Q: What does PBEsol on HSE06 geometries give for vanadium substituting for B in c-boron nitride (charge +1, spin 1/2, about D2d symmetry) (remark: not a gapped ground state in this method)?
A: The net unpaired spin on all boron atoms combined is 0.08 electrons, the net unpaired spin on all nitrogen atoms combined is 0.02 electrons and the net unpaired spin on all vanadium atoms combined is 0.90 electrons.